Calculated properties

At the HSE06 ΔSCF on r2SCAN geometries level, an In atom (with a share of the trapped electrons; neighbours O at 2.19, 2.23, 2.27 and 2.29 Å; nearest metal In at 3.10 Å; 3.23 Å from the defect) at interstitial H (charge -1; as a hydroxyl; nearest metals In at 2.7 Å, In at 2.8 Å, Zn at 2.9 Å, In at 3.2 Å and In at 3.3 Å) in amorphous In-Ga-Zn oxide (In:Ga:Zn = 10:1:1) (remark: not checked against measurements; a learned potential made the glass; it may ionize in a larger cell; metals trap two of the electrons, and in HSE06 such forms are almost never as stable as charge +1; without the cell's charged background, about 0.2 eV higher per unit of positive charge) shows a core-level In 3d binding-energy shift (relative to its element's mean in the defect-free film) of -0.46 eV.

At the LAK ΔSCF on r2SCAN geometries level, an In atom (neighbours O at 2.06, 2.07, 2.18 and 2.23 Å; H at 1.83 Å; nearest metal Zn at 3.22 Å; 1.83 Å from the defect) at an O vacancy holding one H (charge -1; as H on metal; the missing O was bonded to 3 In; nearest metals In at 1.8 Å, In at 2.0 Å, In at 3.0 Å, In at 3.5 Å and Zn at 3.5 Å) in amorphous In-Zn oxide (In:Zn = 2:1) (remark: not checked against measurements; a learned potential made the glass; it may ionize in a larger cell; metals trap two of the electrons, and in HSE06 such forms are almost never as stable as charge +1; includes a lasting rearrangement of the glass; without the cell's charged background, about 0.2 eV higher per unit of positive charge) shows a core-level In 3d binding-energy shift (relative to its element's mean in the defect-free film) of -0.17 eV.